First-principles data

Formula	Space group	Method	Density of states N(E) averaged over approximately E_F ± 0.4 eV [states/eV per atom]
MgHgB4C4	P2/m	PBE	0.275